Computed values

| Formula | Symmetry | System | Method | Remark | Pair binding energy (positive when binding is favorable) [eV] |
|---|---|---|---|---|---|
| Mo | No. 229 | C-O interstitial pair, 108-site supercell, 2.90 Å apart, sharing 1 host neighbour, C beside 6 Mo, O beside 5 Mo | PBEsol on rescaled r²SCAN geometries | not checked against measurements; the interaction reaches far, so further shells and periodic images may matter | 0.459 |